Computed values

Task: estimate the r²SCAN+rVV10 result for a single layer of SnS-type GeSe (at +2% strain along the zigzag axis with the other axis held, in a form with the cell's two metals shifted opposite ways, on the polar form's lattice) (remark: not checked against measurements).
Answer: E − E$_{polar}$ 210.16 meV per 4-atom cell

Task: estimate the r²SCAN+rVV10 result for 2D SnS (monolayer, SnS prototype) (at +2% biaxial strain, in a form with the cell's two metals shifted opposite ways, on the polar form's lattice) (remark: not checked against measurements).
Answer: E − E$_{polar}$ 88.91 meV per 4-atom cell

Q: What does r2SCAN give for a single layer of SnS-type SnSe (in a form with no polar shift, on its own relaxed lattice) (remark: not checked against measurements)?
A: The E − E$_{polar}$ is 49.07 meV per 4-atom cell.

Task: estimate the r2SCAN result for a single layer of SnS-type SnTe (at -2% biaxial strain, in a form with the polar displacement turned along the zigzag axis, on the polar form's lattice) (remark: not checked against measurements).
Answer: E − E$_{polar}$ 10.61 meV per 4-atom cell